Simulation summary

Sc4Sb4SeS11 [P1] | r2SCANh | calculated Eg (direct): 2.38 eV | calculated energy gap including spin-orbit interaction: 2.07 eV | mass per unit volume: 3.98 g/cm³ | decomposition energy ΔEd (compound minus competing phases): 56 meV per atom
lead tungsten rhenium oxide PbW2Re2O12 [#69], (1 3 1) facet | DFT-r2SCAN | γ_surf: 0.95 J/m²
copper hafnium oxide Cu3HfO4 [#12] | r2SCAN+U | ΔEf: -1.80 eV per atom
NH4AlGeO4 [#82] | DFT-r2SCAN | ΔEf: -1.51 eV per atom
Pd2SeI2 [P41212] | DFT-r2SCAN | mass per unit volume: 5.25 g/cm³ | atomisation energy per atom: 2.95 eV per atom
gallium niobium sulfide GaNb3S6 [#182] | DFT-HSE06 | magnetization M: 0.00 Bohr magnetons per atom
Ti2Tl6O6Se [#12] | G0W0 from r2SCAN (with r2SCAN's spin-orbit coupling added) | calculated minimum direct band gap (G0W0+SOC): 2.46 eV | calculated energy of the minimum direct gap above Eg in G₀W₀ with SO coupling: 0.45 eV
Ta3NpB4O16 [#21], (1 1 0) facet | DFT-r2SCAN | γ_surf: 0.82 J/m²
vanadium platinum gold nitride V4PtAu5N2 [#187] | DFT-r2SCAN | average volume per atom: 13.8 Å^3/atom
Na16Ga4GeTe12 [I23] | DFT-r2SCAN | rigidity modulus: 8 GPa | E: 21 GPa
WMoTe4 [P-6m2] | DFT-HSE06 | average volume per atom: 27.1 Å^3/atom
Sc5As3Te2 [#166], (01-18) facet | DFT-r2SCAN | γ_surf: 0.96 J/m²
GaAlSb2 [I-42d] | DFT-r2SCAN | rigidity modulus: 34 GPa | E: 84 GPa
Mg2AlB4O [R-3m], (0001) surface | DFT-r2SCAN | γ_surf: 1.94 J/m²
lanthanum palladium oxide LaPdO2 [#123] | DFT-r2SCAN | magnetization M: 0.00 Bohr magnetons per atom
WLi2SiN4 [#82] | DFT-r2SCAN | bulk modulus B: 95 GPa
calcium metaniobate (CaNb2O6) [#12], (1 0 -1) facet | DFT-r2SCAN | ionization potential (IP): 7.02 eV
ZnTi4Si2B4 [#65] | DFT-r2SCAN | rigidity modulus: 133 GPa | E: 318 GPa
ordered W0.75Mo0.25AlB [#38] | r2SCAN, with independent particles | k_film(365 nm): 2.45 | film refractive index at 365 nm: 4.04
Al6Ge4O15 [#146] | DFT-r2SCAN | magnetization M: 0.00 Bohr magnetons per atom
intermetallic Li3NiIr5Zn [#8], (2 0 1) facet, no spin | DFT-PBEsol | γ_surf: 1.71 J/m²
lanthanum copper zinc phosphide LaCuZnP2 [#156] | DFT-r2SCAN | rigidity modulus: 40 GPa | E: 105 GPa
scandium zirconium niobium nitride ScZr6NbN8 [#225] | DFT-r2SCAN | logarithmic moment ω_log of the Eliashberg spectral function at the r2SCAN level: 22.7 meV | r2SCAN London penetration depth λL in the clean limit: 47 nm | ξ_clean (r²SCAN): 25 nm | spread of SC gap Δ(k) over the FS, r2SCAN: 44 % | λep⟨(ħω)²⟩ with the r²SCAN functional: 1200 meV²
C40 VSi2 [P6422] | DFT-r2SCAN (remark: the magnetic order is undecided) | maximum local magnetic moment: 0.18 Bohr magnetons | Js: 0.06 T | abs(P(EF)): 16 % | energy of the lowest non-ferromagnetic order relative to the ferromagnetic state: 1 meV per magnetic atom